Computed values

Crystal & Case & Method & Remark & Result \\
\hline
amorphous In-Ga-O with In:Ga = 1:2 & Ga atom (neighbours O at 1.83, 1.87 and 1.88 Å; H at 1.59 Å; nearest metal In at 2.86 Å; 1.59 Å from the defect) at an O vacancy holding two H (charge +2; as one H on metal and a hydroxyl; the missing O was bonded to 1 In and 2 Ga; nearest metals Ga at 1.8 Å, In at 2.1 Å, Ga at 2.2 Å, In at 3.3 Å and Ga at 3.6 Å) & LAK ΔSCF on r2SCAN geometries & not checked against measurements; a learned potential made the glass; the structure isn't a minimum in HSE06; without the cell's charged background, about 0.2 eV higher per unit of positive charge & core-level Ga 2p binding-energy shift (relative to its element's mean in the defect-free film) -0.03 eV \\
a-InGaZnO₄ (cooling rate 270 K/ps) & Ga atom (neighbours O at 1.86, 1.90, 1.95 and 1.99 Å; H at 1.72 Å; nearest metal Ga at 3.00 Å; 1.72 Å from the defect) at an O vacancy holding two H (charge +2; as one H on metal and a hydroxyl; the missing O was bonded to 2 In and 2 Ga; nearest metals Ga at 1.8 Å, In at 2.0 Å, Ga at 2.4 Å, In at 2.6 Å and In at 3.7 Å) & HSE06 ΔSCF on r2SCAN geometries & not checked against measurements; a learned potential made the glass; without the cell's charged background, about 0.2 eV higher per unit of positive charge & core-level Ga 2p binding-energy shift (relative to its element's mean in the defect-free film) 0.37 eV \\
SiO₂/GaN stack with interfaces on the polar GaN faces & Ga atom (bonded to 3 N at 1.98 to 2.01 Å; 0.0 Å from the defect's centre; 0.6 Å into the GaN from the interface at the Ga face (0001) of GaN) at a Ga dangling bond (backed by three N) (charge 0; spin moment 1 μB; 0.6 Å into the GaN from the interface at the Ga face (0001) of GaN) in a stack & r2SCAN ΔSCF on HSE06 geometries & atoms' shifts narrowly missed their lab check; one small model of the interface; the mean of any spin-split line & core-level Ga 2p binding-energy shift (relative to the same atom without the defect) 0.09 eV \\
amorphous In-Ga-Zn oxide (In:Ga:Zn = 2:1:1) & Ga atom (neighbours O at 1.83, 1.87 and 1.95 Å; H at 1.53 Å; nearest metal Zn at 2.78 Å; 1.53 Å from the defect) at an O vacancy holding one H (charge -1; as H on metal; the missing O was bonded to 1 Ga and 2 Zn; nearest metals Zn at 1.6 Å, Ga at 1.6 Å, Zn at 2.2 Å, Zn at 2.6 Å and In at 3.3 Å) & LAK ΔSCF on r2SCAN geometries & not checked against measurements; a learned potential made the glass; the structure isn't a minimum in HSE06; it may ionize in a larger cell; metals trap two of the electrons, and in HSE06 such forms are almost never as stable as charge +1; without the cell's charged background, about 0.2 eV higher per unit of positive charge & core-level Ga 2p binding-energy shift (relative to its element's mean in the defect-free film) 0.20 eV \\
amorphous oxide with a metal composition of In:Ga:Zn = 1:3:2 & Ga atom (with a share of the trapped electrons; neighbours O at 1.84, 1.89 and 1.91 Å; nearest metal In at 2.70 Å; 1.37 Å from the defect) at an O vacancy holding one H (charge -1; as H on metal; the missing O was bonded to 3 Ga; nearest metals Ga at 1.4 Å, In at 2.1 Å, Zn at 2.4 Å, Ga at 3.3 Å and Ga at 3.4 Å) & HSE06 ΔSCF on r2SCAN geometries & not checked against measurements; a learned potential made the glass; metals trap two of the electrons, and in HSE06 such forms are almost never as stable as charge +1; without the cell's charged background, about 0.2 eV higher per unit of positive charge & core-level Ga 2p binding-energy shift (relative to its element's mean in the defect-free film) -0.64 eV \\
amorphous oxide with a metal composition of In:Ga:Zn = 4:1:1 & Ga atom (neighbours O at 1.87, 1.88, 1.90 and 1.98 Å; nearest metal Zn at 3.05 Å), defect-free, quenched sample 1 & r2SCAN ΔSCF & not checked against measurements; a learned potential made the glass & core-level Ga 2p binding-energy shift (relative to its element's mean in the defect-free film) 0.34 eV \\
amorphous oxide with a metal composition of In:Ga:Zn = 1:1:4 & Ga atom (with a share of the trapped electrons; neighbours O at 1.88, 1.90 and 1.92 Å; nearest metal In at 2.58 Å; 1.55 Å from the defect) at an O vacancy holding one H (charge -1; as H on metal; the missing O was bonded to 1 In and 3 Zn; nearest metals Ga at 1.5 Å, In at 1.8 Å, Zn at 2.5 Å, Zn at 2.6 Å and Zn at 3.3 Å) & HSE06 ΔSCF on r2SCAN geometries & not checked against measurements; a learned potential made the glass; metals trap two of the electrons, and in HSE06 such forms are almost never as stable as charge +1; without the cell's charged background, about 0.2 eV higher per unit of positive charge & core-level Ga 2p binding-energy shift (relative to its element's mean in the defect-free film) -0.30 eV \\
beta-Ga₂O₃ & As atom occupying an O lattice site (As(O)), charge -1, on the O site with 3 Ga at 1.84 to 1.94 Å, atom: Ga with 3 O at 1.85 to 1.87 Å and 1 As at 2.25 Å, 2.2 Å from the defect & PBEsol ΔSCF on r2SCAN geometries & such values missed their lab check, which had only other elements & core-level Ga 2p binding-energy shift (relative to the same site in the perfect crystal) -0.67 eV; core-level Ga 2p binding-energy shift (relative to the mean over Ga's sites in the perfect crystal) -0.60 eV \\